Calculated properties

r²SCAN gives LaIrSi2 (space group R-3m, no. 166) an unsigned quadrupole coupling constant (QCC) of Ir of 424 MHz and an Ir NQR frequency ν_NQR (highest line) of 212 MHz.
r²SCAN gives KHgAlF6 (space group P-31c, no. 163) an unsigned quadrupole coupling constant (QCC) of Hg of 165 MHz and a Hg NQR frequency ν_NQR (highest line) of 82.6 MHz.
r²SCAN predicts that Sr2IrZn6 (space group P-3m1, no. 164) has an unsigned quadrupole coupling constant (QCC) of Ir of 29.4 MHz and an Ir NQR frequency ν_NQR (highest line) of 14.7 MHz.
r²SCAN gives La2Ni4AuP3 (space group P-4m2, no. 115) an unsigned quadrupole coupling constant (QCC) of Au of 184 MHz and an Au NQR frequency ν_NQR (highest line) of 91.9 MHz.
r²SCAN gives TiIrPtZn (space group I-4m2, no. 119) an unsigned quadrupole coupling constant (QCC) of Ir of 211 MHz, an Ir NQR frequency ν_NQR (highest line) of 105 MHz, a platinum electric field gradient (V_zz) of 14.2 ×10²¹ V/m² and an asymmetry parameter of the electric field gradient at Pt of 0.00.
r²SCAN predicts that Ca2IrO4 (space group I4_1/acd, no. 142) has an unsigned quadrupole coupling constant (QCC) of Ir of 323 MHz and an Ir NQR frequency ν_NQR (highest line) of 161 MHz.
r²SCAN+rVV10 gives K2Hg2Br5 (space group C2/m) an unsigned quadrupole coupling constant (QCC) of Hg of 217 MHz and a Hg NQR frequency ν_NQR (highest line) of 114 MHz.
r²SCAN gives YPtAu (space group Cmcm, no. 63) an unsigned quadrupole coupling constant (QCC) of Au of 234 MHz and an Au NQR frequency ν_NQR (highest line) of 117 MHz.